Simulation summary

| Formula | Space group | Case | Theory | Result |
|---|---|---|---|---|
| HfPtS2Se2 | P-3m1, #164 | temperature: 300 | r2SCAN+D4 | four-phonon scattering fraction for heat-carrying modes at room temperature from the Boltzmann transport equation with r2SCAN 6 %; phonon MFP at 50% of cumulative κL at room temperature from the Boltzmann transport equation with r2SCAN 127.0 nm |
| P2S6Th | P42/m, #84 | - | r2SCAN+rVV10 | four-phonon scattering fraction for heat-carrying modes at room temperature from the Boltzmann transport equation with r2SCAN 20 %; phonon thermal conductivity κph in the direction where it is highest, from the Boltzmann equation with r2SCAN at room temperature 2.15 W/(m K) |
| cesium triiodide | Pnma, #62 | temperature: 300 | r2SCAN+rVV10 | four-phonon scattering fraction for heat-carrying modes at room temperature from the Boltzmann transport equation with r2SCAN 16 %; phonon MFP at 50% of cumulative κL at room temperature from the Boltzmann transport equation with r2SCAN 3.7 nm |
| F6PdRa | R-3, #148 | temperature: 300 | r2SCAN meta-GGA | four-phonon scattering fraction for heat-carrying modes at room temperature from the Boltzmann transport equation with r2SCAN 15 %; phonon MFP at 50% of cumulative κL at room temperature from the Boltzmann transport equation with r2SCAN 14.9 nm |
| Cs2KLi3Sb2 | R3m, #160 | temperature: 300 | r2SCAN meta-GGA | four-phonon scattering fraction for heat-carrying modes at room temperature from the Boltzmann transport equation with r2SCAN 19 %; phonon MFP at 50% of cumulative κL at room temperature from the Boltzmann transport equation with r2SCAN 1.9 nm |
| tetragonal lutetium pyrogermanate | - | temperature: 300 | r2SCAN meta-GGA | four-phonon scattering fraction for heat-carrying modes at room temperature from the Boltzmann transport equation with r2SCAN 7 %; phonon MFP at 50% of cumulative κL at room temperature from the Boltzmann transport equation with r2SCAN 54.6 nm |
| K2PtSe2 | Immm, #71 | temperature: 300 | r2SCAN meta-GGA | four-phonon scattering fraction for heat-carrying modes at room temperature from the Boltzmann transport equation with r2SCAN 13 %; phonon MFP at 50% of cumulative κL at room temperature from the Boltzmann transport equation with r2SCAN 20.0 nm |
| GePbS4Sr | Ama2, #40 | temperature: 300 | r2SCAN meta-GGA | four-phonon scattering fraction for heat-carrying modes at room temperature from the Boltzmann transport equation with r2SCAN 20 %; phonon MFP at 50% of cumulative κL at room temperature from the Boltzmann transport equation with r2SCAN 2.2 nm |
| Cs2Cu2Te4Ti | C222, #21 | temperature: 300 | r2SCAN+rVV10 | four-phonon scattering fraction for heat-carrying modes at room temperature from the Boltzmann transport equation with r2SCAN 13 %; phonon MFP at 50% of cumulative κL at room temperature from the Boltzmann transport equation with r2SCAN 20.7 nm |
| Ag2Cs2S4Ti | P42/mcm, #132 | - | r2SCAN+rVV10 | four-phonon scattering fraction for heat-carrying modes at room temperature from the Boltzmann transport equation with r2SCAN 14 %; phonon thermal conductivity κph in the direction where it is highest, from the Boltzmann equation with r2SCAN at room temperature 1.09 W/(m K) |
| cobalt sulfarsenide | Pca21, #29 | temperature: 300 | r2SCAN meta-GGA | four-phonon scattering fraction for heat-carrying modes at room temperature from the Boltzmann transport equation with r2SCAN 3 %; phonon MFP at 50% of cumulative κL at room temperature from the Boltzmann transport equation with r2SCAN 79.3 nm |
| ZrBrCl | Pm | - | r2SCAN+rVV10 | four-phonon scattering fraction for heat-carrying modes at room temperature from the Boltzmann transport equation with r2SCAN 3 %; highest directional κL at room temperature (r2SCAN+vdW) 22.8 W/(m K) |